Calculated properties

## a-Ga-Zn-O (cation ratio Ga:Zn = 1:5), O atom (bonded to 1 Ga and 3 Zn; 3.66 Å from the defect) at an O vacancy holding one H (charge +1; as H on metal; the missing O was bonded to 2 Ga and 1 Zn; nearest metals Ga at 1.7 Å, Zn at 2.0 Å, Ga at 2.9 Å, Zn at 3.1 Å and Ga at 3.4 Å)
LAK on r2SCAN geometries results
remark: such values missed their lab check; a learned potential made the glass
¹⁷O quadrupolar coupling constant C_Q: -2.66 MHz

## Rh(111) + 12.1 Cl/nm² (adsorbed on the bare surface), reaction 1/2 Cl2(g) → Cl(surface), 0.75 nm² cell
rev-vdW-DF2//r2SCAN+rVV10 results
remark: r2SCAN+rVV10 missed its lab check; a rebuilt layer, which a real surface needn't reach; r2SCAN+rVV10's magnetism here may be an artefact
integral reaction energy at this coverage, averaged from zero coverage: -1.39 eV
mean energy of reaction for raising the coverage from 8.0 per nm² to this value: -0.61 eV

## zincblende CdS, Au-for-Cd substitution (Au(Cd))
DFT-r2SCAN results
remark: the spin is unsure; this charge state isn't settled
local magnetic moment on the Au atom in charge state +2, within its PAW sphere: 0.24 μ_B

## solid Al(hfac)(Me)2, molecular crystal, space group I41/a, 8 formula units per primitive cell, hypothetical packing copied from the In analogue, an ordered model of a disordered crystal
rev-vdW-DF2 results
density: 1.602 g/cm³
lattice constant a: 20.308 Å
lattice constant c: 10.619 Å

## amorphous 5:1:6 indium-gallium-zinc oxide, 15 O atoms (those within 4 Å of the defect) at an O vacancy with one H 2.1 Å away (charge -1; as H on metal; the missing O was bonded to 2 In and 2 Zn; the metals nearest to the vacant site are In at 1.4 Å, Zn at 2.2 Å, Zn at 2.6 Å, Zn at 2.7 Å and In at 2.7 Å)
DFT-r2SCAN results
remark: not checked against measurements; a learned potential made the glass; the structure isn't a minimum in HSE06; it may ionize in a larger cell; metals trap two of the electrons, and in HSE06 such forms are almost never as stable as charge +1; without the cell's charged background, about 0.2 eV higher per unit of positive charge
average defect-induced change in the initial-state O 1s binding energy of the same atoms: -0.02 eV

## reaction Al(N(CH3)2)3* + ZrCpCl3* → Al(N(CH3)2)3Cl* + ZrCpCl2* on Al-terminated D023-ZrAl3(110)
rev-vdW-DF2 results
zirconium-chlorine distance in the activated complex (bond being broken): 3.35 Å
aluminum-chlorine distance in the activated complex (bond being formed): 2.73 Å
abs(ν_imag) at the TS, rigid slab: 112 cm⁻¹
total net Bader charge of the adsorbed species in the TS geometry: -1.74 e
zero-point vibrational energy correction to the forward reaction barrier: 0.01 eV

## (101)-oriented α-cristobalite SiO2 with surface chlorine at an areal density of 4.9 × 10¹⁴ cm⁻², recoil ejection of Si from the surface, kick along the outward normal to the Si atom, which has 4 Si-O bonds to the surface and lies 3.37 Å below the highest atom, 1.63 nm² cell at 0 K
HSE06 on r2SCAN geometries results
remark: not checked against measurements
unrelaxed binding energy of Si (cost of removal as a neutral atom, all atoms fixed): 21.44 eV

## GaP, complex formed by a P monovacancy and a Mg-for-Ga substitution (V(P)–Mg(Ga)), charge -1, spin 1/2, about Cs symmetry, nucleus: Mg with 3 P at 2.52 to 2.55 Å, part of the defect, 3.28 Å from the atom with the most spin
r2SCAN on HSE06 geometries results
e²qQ/h for ²⁵Mg: 5.27 MHz
N↑ − N↓ in the atom's Voronoi cell: 0.039 electrons

## orthorhombic TiSi (Pnma, no. 62), Zr-for-Si substitution (Zr(Si)), rich limits set by the pure elements or spontaneous vacancies, ignoring other compounds
PBEsol on r2SCAN geometries results
remark: not checked against measurements
dissolution energy of Zr from bulk Zr (Ti-rich): 2.03 eV
dissolution energy of Zr from bulk Zr (Si-rich): 3.74 eV

## amorphous InGaZnO4 with 6.9 OH/nm², band of the umbrella of CH3 bonded to Al (one mode per cell) at the reacting site after the step O-H* + O-AlMe2* → (O)2AlMe* + CH4 (earlier: AlMe3 monomer binds at O-H and loses Me as CH4), 1.2 nm² cell
rev-vdW-DF2 results
remark: such values missed their lab check in r2SCAN+rVV10; one small patch, and a learned potential made the glass; the product may have lower forms
harmonic vibrational wavenumber ν̃: 1176 cm⁻¹

## Ti atom inserted into amorphous Si3N4, Fermi level at mid-gap
DFT-r2SCAN results
remark: not checked against measurements; a learned potential made the glass; no lower charge was tried; the guest binds to a flaw of the glass in some cells
minimum-energy charge state q: 1 e

## zero-bias MIM junction of FE Hf0.5Zr0.5O2(001) (Pca2_1) with W(110) on both sides, 8 cation planes thick, ordered alloy, bcc W strained to fit the film, abrupt single-domain model, polarization counted from cubic fluorite, with Pt in place of the metal of the electrode's first plane at its top interface, polarized away from the top interface, at the interface that the polarization points toward
r2SCAN+rVV10 results
remark: not checked against measurements; an electrode reconstructed
d(outermost film cations–first electrode plane): 2.58 Å
buckling of the interfacial electrode plane: 0.33 Å
net Bader charge on the half of the electrode adjacent to the interface: 0.25 e/nm²
avg. Bader charge, outermost film O: -1.26 e
maximum protrusion of film oxygen beyond the film's outermost cations: 0.93 Å

## Ir(MeCp)(cod) adsorbed on Ir(211) precovered with 7.7 CO per nm², 1.82 nm² cell, cod: 1,5-cyclooctadiene
rev-vdW-DF2 results
remark: this method missed its lab check on clean surfaces; an adsorbate's ring lies on the surface, and has nearly left its metal; it binds differently on the clean surface
adsorption energy penalty vs. the clean surface (positive = weaker binding): 3.00 eV

## reaction Si(CH3)2(N(CH3)2)* → Si(CH3)(N(CH3)2)* + CH3* on W(110)
RPBE//rev-vdW-DF2 results
remark: not checked against measurements
ΔE_r (each adsorbed species calculated separately): -0.57 eV

## tetragonal HfSiO4 (I41/amd, no. 141), complex formed by interstitial H and a La-for-Hf substitution (H(i)–La(Hf)), charge +1, spin 1/2, about C1 symmetry, nucleus: Si with 4 O at 1.60 to 1.65 Å, 1.65 Å from the atom with the most spin
DD-PBE0 on HSE06 geometries results
remark: the defect's images may have set the spin's place; the isotropic part lacks core polarization
²⁹Si a_iso: 24.8 MHz
²⁹Si anisotropic HFCC A_aniso (A∥ = A_iso + 2A_aniso): -0.98 MHz

## hexagonal AlN (P63mc, no. 186), Al knock-on, wurtzite structure, bonded to 4 N, 192-atom cell at 0 K, kicked about 3° off [000-1], 69° from pointing at a bonded neighbour, on a line that passes 0.2 Å from the N atom 3.1 Å ahead, one trajectory after a recoil of 106 eV
PBEsol on r2SCAN geometries results
remark: not checked against measurements
excess potential energy ΔE_pot over the pristine lattice at the trajectory's highest-energy snapshot: 66.74 eV

## InAl3P4 (P-43m), Bi on Al's site, an ordered alloy, with the pure elements as reservoirs
rev-vdW-DF2 with HSE06 band edges results
remark: not checked against measurements
defect formation enthalpy with the Fermi energy at midgap: 2.96 eV
favored charge state for the Fermi level at the gap center: 0.00 e

## RuCp2 adsorbed on Ru(10-15) precovered with 8.9 CO per nm², 1.69 nm² cell
rev-vdW-DF2 results
remark: this method missed its lab check on clean surfaces; an adsorbate's ring lies on the surface, and has nearly left its metal; an adsorbed state may be short-lived
adsorption energy penalty vs. the clean surface (positive = weaker binding): 1.57 eV

## Be-doped tetragonal (P42/nmc) HfO2 with Be on 3.12% of cation sites and compensating vacancies on 1.56% of O sites, clamped to the polar phase's (001) plane at -2% biaxial strain, in its own lowest orientation, one quasi-random Hf31BeO63 cell
DFT-r2SCAN results
remark: the same calculation in r2SCAN+rVV10 missed its lab check; the tetragonal cell is distorted, and is tetragonal only on average
relative energy with respect to the ferroelectric Pca2_1 film: 24.5 meV per formula unit

## wurtzite GaN (P63mc), interstitial Ta, net spin 1 μB at charge +2 and 0 μB at charge +1, in a metastable form at charge +1
DFT-r2SCAN results
remark: the same atoms are lower as another defect; one charge would lose its carrier to a band; such values missed their lab check
lattice relaxation energy in charge state +2, starting from the relaxed structure of charge state +1: 0.54 eV

## a-Ga-Zn-O (cation ratio Ga:Zn = 1:1), O atom (bonded to 4 Zn; 3.13 Å from the defect) at an O vacancy (charge +2; the missing O was bonded to 2 Ga and 2 Zn; nearest metals Ga at 1.9 Å, Zn at 2.2 Å, Zn at 2.3 Å, Ga at 3.3 Å and Zn at 3.6 Å)
DFT-r2SCAN results
remark: such values missed their lab check; a learned potential made the glass; includes a lasting rearrangement of the glass
¹⁷O quadrupolar coupling constant C_Q: -1.42 MHz
asymmetry parameter η of the electric field gradient tensor: 0.63

## beta-Si3N4, Tc-for-Si substitution (Tc(Si)), charge +1, spin 1, about Cs symmetry, nucleus: Tc with 4 N at 1.83 to 1.92 Å, part of the defect and with the most spin
PBEsol on HSE06 geometries results
N↑ − N↓ in the atom's Voronoi cell: 1.241 electrons

## beta-Ga2O3 (C2/m), N on O's site next to a vacancy of O, on the O site with 4 Ga neighbours at a mean 2.01 Å and the O site with 3 Ga neighbours at a mean 1.87 Å, net spin 1 μB at charge +2 and 0 μB at charge +1, in a metastable form at charge +1
HISS results
remark: the host also self-traps holes; such values missed their lab check
full width at half maximum of the emission band at 0 K for hole capture at charge +1: 0.56 eV

## alpha-Al2O3, complex formed by interstitial Cu and a C-for-O substitution (Cu(i)–C(O)), charge 0, C1 symmetry, atom: the defect's C, with 4 Al and 1 Cu as neighbours
DFT-r2SCAN results
on-site force constant along the stiffest axis (all other atoms fixed): 34.9 eV/Å²
second-largest eigenvalue of the single-atom Hessian (all other atoms frozen): 29.6 eV/Å²
on-site force constant along the softest direction (all other atoms fixed): 20.2 eV/Å²

## freestanding ZrO2 membrane with (001) faces and 6 cation layers, derived from the polar oIII polymorph (Pca2_1), polar axis c, 1×2 cell, with 2 × (OH⁻ added on the positive face and H⁺ added on the negative face), doped with 2 Nd for Zr and 1 O vacancy per 53 Å² cell, dopants in the middle layers
r2SCAN+rVV10 results
remark: not checked against measurements; sensitive to the arrangement of H; the k-mesh can miss a band edge; 4f levels left out
ionisation energy E_I on the P+ side: 6.49 eV
ionisation energy I of the surface with negative bound charge: 7.01 eV
E_vac − E_CBM at the positive polar face: 2.54 eV
electron affinity of the negative polar surface: 3.07 eV
calculated electronic band gap (counting any surface states): 3.95 eV

## bare rutile TiO2(110), ordered monolayer of the carboxylic acid C12H25NO2 (R-COOH → RCOO* + H*, R = 11-aminoundecyl, H* on a surface anion), 5.23 molecules per nm², 2 per cell
rev-vdW-DF2 results
remark: not checked against measurements; sensitive to the slab's thickness; not every molecule is bonded to the surface; protons moved, so the layer isn't quite the equation's product
per-molecule reaction energy ΔE_r (from the uncoated surface and gaseous reactant, ΔE_r < 0 favorable): -2.31 eV
area-normalized reaction energy with respect to the uncoated substrate and the vapor (negative values favorable): -12.1 eV/nm²

## Al(CH3)F2* dissociation into AlF2* and CH3* on Mo(110)
optB88-vdW//rev-vdW-DF2 results
remark: the same calculation in rev-vdW-DF2 missed its lab check; no saddle, as the path falls straight to the products
proposed-path barrier height above the adsorbed initial state: 0.29 eV

## reaction NiCp(NO)* → Ni(cyclo[CCHCHCHCH])(NO)* + H* on Ni-terminated δ-Ni2Si(100) (axes b < a < c) precovered with 4.8 I per nm², 1.05 nm² cell
harmonic transition-state theory on RPBE//rev-vdW-DF2 results
remark: may be too fast, as any rise to the separated fragments isn't counted
log10(reaction probability per collision from the gas) at 300 °C, site blocking by the layer ignored: -19.9

## freestanding (010)-oriented monoclinic Hf0.5Zr0.5O2 (P21/c) thin film with a thickness of 6 cation layers, Hf and Zr in alternate planes, with 1 × (3 O replaced by 2 N) on each face per 27 Å² cell
r2SCAN+rVV10 results
remark: not checked against measurements
ECN of cation layer 2 from the higher-vacuum-level face: 6.8

## 4H-SiC, complex formed by a C monovacancy and a vanadium-for-Si substitution, 4H polytype, charge +2, spin 1/2, on the hexagonal site of C and the quasi-cubic site of Si, about Cs symmetry, nucleus: C with 3 Si at 1.88 to 1.90 Å and 1 V at 1.93 Å, 1.93 Å from the atom with the most spin, mean of 2 alike
DD-PBE0 on HSE06 geometries results
isotropic HFCC for ¹³C: -16.1 MHz
b(¹³C) (where A∥ = a + 2b): -1.79 MHz
N↑ − N↓ in the atom's Voronoi cell: -0.034 electrons

## Cr diffusion along the coincidence interface of Cu(111) with β-Si3N4(0001), matched at 9:1 surface cells, rotated by 0°, Si3N4 strained by -0.3% and -0.3%
RPBE results
remark: the same calculation in r2SCAN missed its lab check; an idealized interface
activation energy for diffusion along [-101] (including any defect formation energy): 1.53 eV
activation energy for diffusion along [1-21] (including any defect formation energy): 1.53 eV
minimum activation energy over directions, referenced to bulk diffusion: -0.11 eV
Q_gb,min − Q_bulk + E_seg: -0.70 eV

## cubic BaZrO3 (Pm-3m, no. 221), cubic perovskite structure, in tension along [100], other stresses relaxed
DFT-PBEsol results
remark: past the first instability in r2SCAN
tensile Cauchy stress σ at a strain of 20%: 21.9 GPa
tensile Cauchy stress σ at a strain of 22.5%: 21.9 GPa
tensile Cauchy stress σ at a strain of 25%: 21.8 GPa
tensile Cauchy stress σ at a strain of 27.5%: 21.4 GPa